DFT results

According to RPBE, rhombohedral InGaO$_3$ (space group R3c) (remark: doubtful: it includes the strain energy of another functional's geometry) has a formation energy of -1.46 eV per atom.
According to MACE-MPA-0 (machine-learned potential), the (11$\bar{2}$0) surface plane of rhombohedral Cd$_4$HgS$_5$ (space group R3m) (film thickness 8.3 Å) has a surface energy γ of 0.28 J m-2.